DFT results

Within DFT (r2SCAN), wurtzite Al0.75Sc0.25N with O on 6.25% of the anion sites and compensating vacancies on 2.08% of the cation sites ((0001) film at -2% biaxial strain, one quasi-random Al35Sc12N45O3 cell, uniform polarization reversal through the layered hexagonal structure) is found to have a spontaneous polarisation along c, taken as half the switched charge of 123.6 μC/cm².
Within DFT (LDA), wurtzite-type AlN containing O at 6.25% of anion sites and charge-balancing cation vacancies at 2.08% of cation sites ((0001) film at 0% biaxial strain, Al47N45O3 cell, uniform polarization reversal through the layered hexagonal structure) is found to have a spontaneous polarisation along c, taken as half the switched charge of 131.7 μC/cm².
Within DFT (PBEsol), polar Pca2₁ orthorhombic Hf0.5Zr0.5O2 ((101)-oriented film at 0% epitaxial strain, biaxial, one Hf16Zr16O64 special quasirandom structure, uniform switching in which polar layers become spacers and vice versa) (remark: not checked against measurements) is found to have a spontaneous polarisation along c, taken as half the switched charge of 54.5 μC/cm².
wurtzite-type AlN substituted with magnesium on 6.25% of the cation sites and compensating nitrogen vacancies on 2.08% of the nitrogen sites (fully relaxed, one Al45Mg3N47 SQS, uniform switching through the layered hexagonal (P6_3/mmc) structure) was studied in DFT (r2SCAN), where its spontaneous polarisation along c, taken as half the switched charge equals 127.3 μC/cm².
Within DFT (r2SCAN), wurtzite-structure ZnS with 16.7% of its cation sites occupied by Mg (fully relaxed, one Zn40Mg8S48 SQS, uniform switching through the layered hexagonal (P6_3/mmc) structure) is found to have a spontaneous polarisation along c, taken as half the switched charge of 62.0 μC/cm².